Computed values

* zircon-type HfO4Si, V_O–Si_Hf complex, in its lowest form at each charge: HSE (remark: the supercell may bias an open shell's anisotropy; it may have changed its form; not checked against measurements) strain-induced shift in formation energy under -2% in-plane biaxial strain on (001), q = -1, E_F = E_VBM -291 meV, strain-induced shift in formation energy under +2% in-plane biaxial strain on (001), q = -1, E_F = E_VBM -218 meV